DFT results

* CdMnSe$_{2}$ in I-42d, #122: r2SCAN+rVV10 share of Se p in the valence edge 66 %